Relaxed structures from a DFT study of these cases:
- solid Sr(C13H22N)2 (C13H22N has SMILES Cc1c(C)c(CCN(C)C)[c-](C)c1C); molecular crystal, hypothetical packing copied from the Ba analogue
- gaseous Sr(C13H22N)2 (C13H22N has SMILES Cc1c(C)c(CCN(C)C)[c-](C)c1C); hypothetical packing copied from the Ba analogue

They can include metastable forms, forms that only their symmetry keeps from distorting, and reference structures, such as a clean host or a free molecule. Many lattices were held, and may come from another functional.

The crystal (Sr(C13H22N)2), relaxed in rev-vdW-DF2 with the lattice free:
{"group": "R-3c", "cell": {"a": 17.028, "c": 44.75}, "sites": [["C", "36f", 0.002, 0.3908, 0.8309], ["C", "36f", 0.0038, 0.145, 0.0327], ["C", "36f", 0.0209, 0.3031, 0.4768], ["C", "36f", 0.026, 0.2733, 0.6986], ["C", "36f", 0.0301, 0.237, 0.1525], ["C", "36f", 0.0321, 0.1422, 0.1136], ["C", "36f", 0.0384, 0.4931, 0.1109], ["C", "36f", 0.0431, 0.2421, 0.4623], ["C", "36f", 0.0486, 0.5004, 0.2896], ["C", "36f", 0.0548, 0.4814, 0.3853], ["C", "36f", 0.0549, 0.243, 0.8127], ["C", "36f", 0.0705, 0.491, 0.5936], ["C", "36f", 0.0988, 0.2015, 0.2306], ["H", "36f", 0.0138, 0.3667, 0.8526], ["H", "36f", 0.0168, 0.1413, 0.0088], ["H", "36f", 0.0234, 0.4962, 0.2048], ["H", "36f", 0.0361, 0.4615, 0.6634], ["H", "36f", 0.0375, 0.4199, 0.6016], ["H", "36f", 0.0377, 0.1125, 0.4593], ["H", "36f", 0.0397, 0.2068, 0.2232], ["H", "36f", 0.0417, 0.1726, 0.8134], ["H", "36f", 0.0419, 0.1891, 0.9292], ["H", "36f", 0.0424, 0.1485, 0.3871], ["H", "36f", 0.0443, 0.2391, 0.3491], ["H", "36f", 0.0473, 0.1351, 0.723], ["H", "36f", 0.0516, 0.5021, 0.4657], ["H", "36f", 0.0535, 0.107, 0.6298], ["H", "36f", 0.0535, 0.203, 0.1686], ["H", "36f", 0.0541, 0.4749, 0.2676], ["H", "36f", 0.0554, 0.4869, 0.5694], ["H", "36f", 0.0576, 0.1389, 0.0914], ["H", "36f", 0.0629, 0.4693, 0.5023], ["H", "36f", 0.064, 0.2556, 0.64], ["H", "36f", 0.0706, 0.173, 0.0439], ["H", "36f", 0.0959, 0.1991, 0.2552], ["N", "36f", 0.0664, 0.237, 0.1224], ["Sr", "18e", 0, 0.353, 0.75]]}

A free molecule (26 C, 44 H, 2 N and 1 Sr atoms), relaxed in rev-vdW-DF2:
73
pbc="F F F"
H 0.819 4.616 1.104
H -0.625 3.614 1.308
H -0.159 4.169 -0.309
H 0.335 2.152 3.251
H 1.811 3.121 3.239
H 1.895 1.4 3.648
H -3.351 2.781 -2.067
H -1.585 2.838 -2.152
H -2.412 3.358 -0.675
H -3.061 0.555 -3.711
H -2.074 -0.916 -3.7
H -1.302 0.682 -3.614
H 2.351 2.644 -2.734
H 1.089 3.707 -2.086
H 0.659 2.116 -2.724
H 4.536 0.197 1.526
H 3.354 -1.116 1.555
H 3.353 0.101 2.837
H -3.686 1.248 2.229
H -3.268 2.668 1.255
H -2.023 1.859 2.214
H -3.529 -2.984 -1.04
H -2.612 -2.585 -2.498
H -1.775 -3.197 -1.067
H 4.061 -0.423 -0.897
H 4 0.914 -2.034
H -3.061 -2.546 1.311
H -3.876 -1.208 2.107
H 1.393 -2.697 -3.573
H 0.226 -1.341 -3.447
H 0.008 -2.796 -2.438
H 2.973 -3.088 -1.688
H 1.508 -3.269 -0.677
H 2.784 -2.109 -0.2
H 1.507 -1.641 2.953
H 0.269 -2.103 4.167
H 0.414 -0.4 3.624
H -0.661 -3.782 2.585
H 0.679 -3.307 1.5
H -1.007 -3.273 0.903
H 1.945 0.13 -3.059
H 3.196 -1.137 -3.11
H -1.819 -0.361 3.082
H -2.079 -2.063 3.54
C 0.238 3.794 0.645
C 1.407 2.124 2.979
C -2.429 2.61 -1.48
C -2.166 0.088 -3.259
C 1.424 2.66 -2.134
C 3.48 -0.034 1.753
C -2.909 1.678 1.573
C -2.592 -2.526 -1.399
C 3.36 0.244 -1.426
C -2.927 -1.493 1.609
C 0.753 -2.116 -2.874
C 2.243 -2.541 -1.053
C 0.481 -1.446 3.296
C -0.364 -3.084 1.773
C 2.525 -0.563 -2.429
C -1.839 -1.388 2.685
C 1.088 2.57 0.457
C 1.632 1.803 1.529
C -2.381 1.208 -0.945
C -2.267 0.044 -1.761
C 1.658 2.098 -0.759
C 2.544 0.854 0.979
C -2.643 0.788 0.39
C -2.463 -1.101 -0.934
C 2.548 1.031 -0.437
C -2.683 -0.638 0.398
N 1.551 -1.492 -1.81
N -0.47 -1.685 2.201
Sr 0.002 -0.013 0.001

A free molecule (26 C, 44 H, 2 N and 1 Sr atoms), relaxed in rev-vdW-DF2:
73
pbc="F F F"
H -2.365 -0.341 4.193
H -2.068 1.049 3.139
H -0.745 0.381 4.109
H -4.185 -1.104 2.192
H -4.128 -1.205 0.422
H -3.699 0.307 1.249
H 1.87 3.1 3.17
H 1.611 1.353 3.274
H 0.227 2.456 3.366
H 3.975 2.392 1.432
H 4.137 1.283 0.063
H 3.503 0.701 1.619
H 1.525 -2.582 3.347
H 0.862 -1.155 4.162
H 1.956 -0.957 2.788
H -1.963 -4.199 -0.331
H -1.952 -2.851 -1.475
H -3.318 -3.065 -0.375
H -1.264 3.576 2.176
H -2.186 2.475 1.146
H -1.738 4.081 0.545
H 2.737 3.202 -2.428
H 3.465 1.671 -1.927
H 2.033 1.675 -2.967
H 0.307 -4.214 -0.009
H 1.12 -4.129 1.547
H 0.019 3.015 -2.873
H -0.872 4.123 -1.844
H 3.724 -2.113 -1.823
H 3.445 -0.782 -0.652
H 2.81 -0.65 -2.315
H 1.03 -2.013 -3.032
H 0.162 -3.092 -1.902
H 1.797 -3.535 -2.487
H -2.85 -0.96 -2.169
H -3.549 0.432 -3.058
H -3.543 0.412 -1.264
H -1.37 0.782 -4.25
H -0.844 -0.695 -3.388
H 0.13 0.802 -3.27
H 2.534 -2.276 0.855
H 2.719 -3.663 -0.249
H -2.503 2.451 -1.209
H -2.409 2.578 -2.983
C -1.622 0.109 3.506
C -3.608 -0.794 1.3
C 1.189 2.285 2.861
C 3.486 1.549 0.91
C 1.118 -1.57 3.176
C -2.22 -3.132 -0.437
C -1.37 3.226 1.138
C 2.502 2.174 -2.098
C 0.759 -3.506 0.705
C -0.558 3.064 -1.934
C 2.997 -1.344 -1.483
C 1.146 -2.69 -2.173
C -2.969 0.132 -2.158
C -0.893 0.402 -3.32
C 2.011 -2.87 0.086
C -1.852 2.252 -2.074
C -1.269 -0.836 2.394
C -2.181 -1.256 1.382
C 1.04 2.242 1.368
C 2.096 1.909 0.468
C -0.084 -1.615 2.273
C -1.565 -2.302 0.633
C -0.064 2.711 0.6
C 1.648 2.175 -0.86
C -0.264 -2.514 1.179
C 0.309 2.658 -0.776
N 1.733 -1.954 -1.046
N -1.653 0.785 -2.125
Sr -0.008 -0.006 -0.01
